TaNbSe5 (Cmcm) | AM05 | DOS within ~0.4 eV of E_F 0.520 states/eV per atom
beryllium monoxide (BeO) (P42/mnm, #136), -2% equibiaxial strain in (001) | DFT (PBEsol) | out-of-plane strain normal to (001) 1.116 %
Pt2Al3 (P-3m1, #164) | DFT (PBE) | DOS within ~0.2 eV of E_F 0.177 states/eV per atom
pyrochlore ytterbium dititanate, +4.5% equibiaxial strain in (001) | HSEsol (remark: 4f levels left out) | theoretical VBM–CBM gap 3.55 eV